gas-phase reaction S(OH) → S + OH | PBE0-D3(BJ) | initial-state S-O bond length for the ligand that is lost: 1.626 Å | overall Wiberg-Mayer bond order between the leaving ligand and the rest of the complex: 1.16 | relaxed force constant of the bond that breaks: 490 N/m | Σq_Bader over the atoms of the leaving ligand, reactant state: -0.50 e | electronic dissociation energy with fragments kept at their geometries in the reactant: 333 kJ mol⁻¹